Simulation summary

- amorphous In-Zn-O with In:Zn = 1:3, O atom (bonded to 3 In and 1 Zn at 2.07 to 2.39 Å), quenched structure 1, no defects: r²SCAN with semicore states (remark: such values missed their lab check; a learned potential made the glass) quadrupole coupling C_Q of ¹⁷O -4.14 MHz
- a-InGaZnO4, O atom (bonded to 2 In and 1 Ga; 2.90 Å from the defect) at interstitial H (charge -1; as H on metal; nearest metals In at 1.8 Å, In at 2.0 Å, Ga at 3.0 Å, Ga at 3.0 Å and In at 3.1 Å): DFT-r2SCAN (remark: such values missed their lab check; a learned potential made the glass; usually not the lowest form at this charge; includes a lasting rearrangement of the glass) quadrupole coupling C_Q of ¹⁷O 4.95 MHz, field-gradient asymmetry η 0.24
- amorphous In-Ga-Zn-O (In:Ga:Zn = 1:4:1), O atom (bonded to 1 In and 2 Ga at 1.80 to 2.50 Å), quenched structure 1, no defects: HSE06 on r²SCAN geometries (remark: such values missed their lab check; a learned potential made the glass) quadrupole coupling C_Q of ¹⁷O 5.52 MHz
- amorphous In-Ga-Zn oxide (In:Ga:Zn = 2:1:1), O atom (bonded to 2 In and 1 Ga; 3.79 Å from the defect) at an O vacancy holding one H (charge -1; as H on metal; the missing O was bonded to 1 Ga and 2 Zn; nearest metals Zn at 1.6 Å, Ga at 1.6 Å, Zn at 2.2 Å, Zn at 2.6 Å and In at 3.3 Å): HSE06 on r²SCAN geometries (remark: such values missed their lab check; a learned potential made the glass; the structure isn't a minimum in HSE06; it may ionize in a larger cell; metals trap two of the electrons, and in HSE06 such forms are almost never as stable as charge +1) quadrupole coupling C_Q of ¹⁷O 5.24 MHz